Computed values

Al/Rh-terminated RhAl(110) with adsorbed CHCHCC was studied in rev-vdW-DF2, where its Bader net charge Q_ads equals -1.27 e, its adsorption-induced work function shift Δφ for a surface area of 1.01 nm² per adsorbate equals -0.40 eV and its highest harmonic vibrational frequency of the adsorbate equals 3031 cm⁻¹.
Within harmonic transition-state theory on RPBE//rev-vdW-DF2, the reaction MoOCl4* + Si* → MoOCl3* + SiCl* on Mo(321) (remark: close to its periodic image, so may depend on the cell's size; only an estimate, as no saddle converged; further bonds break past the saddle) is found to have a log10 k_fwd (s⁻¹ per site, unit coverages) at 200 °C of 8.2, a log10 k_fwd (s⁻¹ per site, unit coverages) at 300 °C of 8.9, a log10 k_fwd (s⁻¹ per site, unit coverages) at 400 °C of 9.5 and a log10 of the site-normalized backward rate constant in s⁻¹ at unit coverages, 300 °C of 3.9.
Within HISS, (O₂)_i in amorphous In–Ga–Zn–O (In:Ga:Zn = 1:4:1) (at a site beside a void where it rests at charge 0 as a triplet O2 molecule, with O bonded to no metal, and O bonded to no metal) (remark: a learned potential made the glass; not checked against measurements, and a related check on crystals missed; one site in one model) is found to have a U_eff of 0.56 eV.
The band of the torsion of CH3 bonded to N (mixed with the rock of CH3 bonded to N; the higher in wavenumber of 2 such; 2 modes per cell) at the reacting site after the step N-H* + HfCp(NMe2)3 → N-Hf(C5H5)(NMe2)2* + HNMe2 on NH₂/NH-terminated β-Si₃N₄(0001) (6.0 NH₂ nm⁻², 6.0 NH nm⁻²) (1.5 nm² cell) was studied in PBEsol (remark: not checked against measurements; the product may have lower forms; less sure, as it couples to atoms that were held), where its absolute IR intensity A per cell (E-field perpendicular to the surface) equals 8.3 km/mol.
Within DD-PBE0 on HSE06 geometries, Hᵢ in monoclinic ZrO₂ (charge 0, spin 1/2, about C1 symmetry, nucleus: O with 4 Zr at 2.15 to 2.24 Å, 2.2 Å from the atom with the most spin) (remark: this charge is never the stable one) is found to have a ¹⁷O A_iso of 0.19 MHz, an anisotropic ¹⁷O hyperfine coupling constant b (A∥ = a + 2b) of -2.68 MHz, a ¹⁷O CQ of -0.76 MHz and a spin density integrated over the atom's Voronoi cell of 0.035 electrons.
Within transition-state theory on optB88-vdW//r2SCAN+rVV10, the reaction pyridine → C5H5N* (in which the surface's Si-Si bond parts) on H-passivated Si(100)-2×1 with each dimer atom bonded to one H (1.18 nm² cell, gas at 10 Pa) (remark: r2SCAN+rVV10 missed its lab check on sticking probabilities; the product can fall back, so it assumes a further step that takes 1 s) is found to have a common logarithm of the net per-site reaction rate in s⁻¹ at 150 °C, competition from other reactions ignored of -11.8, a common logarithm of the net per-site reaction rate in s⁻¹ at 250 °C, competition from other reactions ignored of -12.1, a common logarithm of the net per-site reaction rate in s⁻¹ at 350 °C, competition from other reactions ignored of -12.3 and a common logarithm of the net per-site reaction rate in s⁻¹ at 450 °C, competition from other reactions ignored of -12.4.
O interstitial in amorphous In-Ga-Zn-O (In:Ga:Zn = 5:1:3) (at a site where it rests at charge 0 as a peroxide ion, with O bonded to Ga at 2.03 Å, Zn at 2.14 Å, In at 2.37 Å, and O bonded to Zn at 2.13 Å, Zn at 2.21 Å, In at 2.31 Å) was studied in HSE06 (relaxed in HSE06) (remark: a learned potential made the glass; not checked against measurements, and a related check on crystals missed; the RPA puts such levels lower in energy; one site in one model), where its (2-/0) CTL below the CBM equals 0.66 eV.
Within B2GP-PLYP-D3(BJ)//ωB97X-D3(BJ), the gas-phase DEA reaction SiHFBrI + e⁻ → SiHFBr + I⁻ (remark: not checked against measurements) is found to have a thermodynamic threshold energy at 0 K of 0.27 eV.
the reaction Ru(Me-amd)* + H* → Ru* + HMe-amd* on Ru(0001) (HMe-amd: N,N'-dimethylacetamidine, Me-amd: N,N'-dimethylacetamidinate) was studied in rev-vdW-DF2 (remark: this method puts whole depositions too far uphill), where its reaction energy with each species adsorbed separately equals 0.13 eV.
Tricarbonyl(trimethylenemethane)ruthenium adsorbed on a full inhibitor layer of thiophene (bound by thiophene → C4H3S* + ½ H2; 3.9 per nm²) on TiN (100), bare (1.78 nm² cell) was studied in transition-state theory on optB88-vdW//r2SCAN+rVV10 (remark: not checked against measurements; with estimated vibrations), where its kB T² d ln k_des/dT for molecular desorption at 250 °C equals 0.87 eV, its base-10 logarithm of the rate constant for desorption of the intact molecule in s⁻¹ at 150 °C equals 8.9, its base-10 logarithm of the rate constant for desorption of the intact molecule in s⁻¹ at 250 °C equals 10.9 and its base-10 logarithm of the rate constant for desorption of the intact molecule in s⁻¹ at 350 °C equals 12.3.
the gas-phase dissociative electron attachment e⁻ + Ti(OiPr)2 → Ti(OiPr)⁻ + OiPr was studied in B2GP-PLYP-D3(BJ)//ωB97X-D3(BJ) (remark: not checked against measurements), where its thermodynamic threshold energy at 0 K equals 4.50 eV.
the gas-phase reaction GaMe2(NiPr2) → GaMe2 + NiPr2 was studied in r2SCAN-D4//PBE0-D3(BJ) (remark: not checked against measurements), where its reaction enthalpy for bond cleavage at 298 K equals 300.5 kJ/mol.
An O atom (neighbours In at 2.17 Å (which has 5 O), In at 2.18 Å (7 O), In at 2.23 Å (5 O), In at 2.32 Å (6 O); 2.79 Å from the defect) at an O vacancy holding one H (charge +1; as H on metal; the missing O was bonded to 3 In; nearest metals In at 2.1 Å, In at 2.2 Å, In at 2.3 Å, In at 3.5 Å and In at 3.8 Å) in amorphous In-Ga-Zn oxide (In:Ga:Zn = 10:1:1) was studied in HSE06 on r2SCAN geometries (remark: such values missed their lab check; a learned potential made the glass), where its ¹⁷O QCC (C_Q) equals -2.15 MHz and its quadrupolar asymmetry parameter ηQ equals 0.64.
Within HSE06 on r2SCAN geometries, a Zn atom (bonded to 5 O at 2.01 to 2.27 Å) in amorphous multicomponent oxide with In, Ga and Zn cations in a mole ratio of 2:1:2 (defect-free, quenched sample 1) (remark: such values missed their lab check; a learned potential made the glass) is found to have a ⁶⁷Zn NMR quadrupolar coupling parameter C_Q of -14.4 MHz.
Within r2SCAN-D4/SMD//B3LYP-D4 with no outer waters and a literature proton hydration energy, the reaction [Mo(NH₃)(H₂O)₅]³⁺ ⇌ [Mo(NH₃)(OH)(H₂O)₄]²⁺ + H⁺ in aqueous solution (remark: the same calculation in ωB97M-V/SMD missed its lab check; the method's mean absolute error on like measurements is 4.0 log units) is found to have a pK_a at 25 °C of -1.2.
Within r2SCAN, a C dangling bond back-bonded to three Si atoms near the interface of SiO₂ on the polar faces of 4H-SiC (model 3) (0.8 Å into the 4H-SiC from interface 2, the C face, (000-1), of 4H-SiC against SiO2, total charge 0, reaction: C-H → bare C + H in a nearby bond) (remark: one path at one site in one model; the bonds that change differ from those named; only H's modes are counted; the same calculation in HSE06 missed its lab check) is found to have a zero-point energy contribution to the forward reaction barrier for hydrogen (¹H) of -0.145 eV, a ZPE(TS) − ZPE(initial state), D isotope of -0.103 eV, a ZPVE correction to the reverse reaction barrier with H of -0.128 eV, a ZPE correction to the reverse activation energy (D) of -0.091 eV, a zero-point vibrational energy (ZPVE) correction to the energy of reaction, with H of -0.017 eV and a zero-point energy contribution to ΔE of reaction, with deuterium of -0.012 eV.
Within r2SCAN, an O atom (bonded to 1 In and 2 Ga; 2.92 Å from the defect) at an O vacancy holding one H (charge +1; as H on metal; the missing O was bonded to 1 In and 3 Zn; nearest metals Zn at 1.8 Å, Zn at 2.0 Å, In at 2.2 Å, Zn at 2.6 Å and Ga at 3.3 Å) in amorphous-phase InGaZnO₄ (remark: not checked against measurements; a learned potential made the glass; without the cell's charged background, about 0.2 eV higher per unit of positive charge; with the core hole its sign may differ) is found to have an O 1s binding energy shift in the initial-state approximation, relative to the O mean in the pristine film of -0.01 eV and an initial-state O 1s core-level shift (CLS) from the same atom's binding energy in the pristine structure of 0.23 eV.
Within ωB97X-D3(BJ), gaseous GeF2Cl2⁺ (doublet, cation of: dichlorodifluorogermane) is found to have a Ge–F distance (center to ligand) of 1.671 angstrom, a Ge–Cl distance (center to ligand) of 2.148 angstrom, a Cl–Ge–Cl angle of 78 degrees, an angle subtended at Ge by Cl and F of 115 degrees and a F–Ge–F angle of 114 degrees.
Within RPBE, As substituting for Si at the coincidence interface of Si-terminated CoSi2(111) with Ru(0001) (one solute atom per 0.86 nm², matched at 7:13 surface cells, rotated by 5.2°, Ru strained by 2% and 2%) (remark: the same calculation in r2SCAN missed its lab check; an idealized interface, with no sites tried inside the Ru; the conductor would break within itself first) is found to have an effect of solute on work of separation, per solute atom, Rice-Wang (positive = cohesion-enhancing, negative = embrittling), CoSi₂-side fracture surface carrying the solute of -1.18 eV.
Within scalar-relativistic r2SCAN, a two-atom system of uncharged Ar and Pd in free space (lowest electronic state found) is found to have an E_HOMO at R = 2 Å of -4.67 eV, an E_HOMO at R = 2.2 Å of -4.36 eV and an E_HOMO at R = 2.4 Å of -4.16 eV.
Within r2SCAN, the 15 O atoms (those within 4 Å of the defect) at an O vacancy holding one H (charge -1; as H on metal; the missing O was bonded to 3 Ga; nearest metals Ga at 1.7 Å, Ga at 1.9 Å, Ga at 2.2 Å, Ga at 2.7 Å and Ga at 3.2 Å) in amorphous-phase Ga₂O₃ (remark: not checked against measurements; a learned potential made the glass; metals trap two of the electrons, and in HSE06 such forms are almost never as stable as charge +1; without the cell's charged background, about 0.2 eV higher per unit of positive charge) is found to have a mean initial-state chemical shift in O 1s binding energy with respect to the same sites in the defect-free host of -0.19 eV.
Within ωB97X-D3(BJ), gaseous RuF⁻ (quintet, anion of: ruthenium monofluoride) is found to have a zero-point energy of 0.027 eV and a harmonic frequency ωe of 441 cm⁻¹.
a two-atom system of uncharged Na and K in free space (lowest electronic state found, head-on collision, by centre-of-mass energy) was studied in scalar-relativistic ωB97M-V (remark: not checked against measurements), where its minimum approach distance at an energy of 1 eV equals 2.135 angstrom, its minimum approach distance at an energy of 3 eV equals 1.832 angstrom, its minimum approach distance at an energy of 10 eV equals 1.498 angstrom, its minimum approach distance at an energy of 30 eV equals 1.204 angstrom, its minimum approach distance at an energy of 100 eV equals 0.855 angstrom and its minimum approach distance at an energy of 300 eV equals 0.609 angstrom.
the reaction CH2NCH* → CH2NC* + H* on Cu(111) was studied in harmonic transition-state theory on optB88-vdW//rev-vdW-DF2 (remark: the same calculation in rev-vdW-DF2 missed its lab check on barriers), where its log10 kf(200 °C) in s⁻¹ equals 6.1, its log10 kf(300 °C) in s⁻¹ equals 7.6, its log10 kf(400 °C) in s⁻¹ equals 8.6 and its log10 of the site-normalized backward rate constant in s⁻¹ at unit coverages, 300 °C equals 6.2.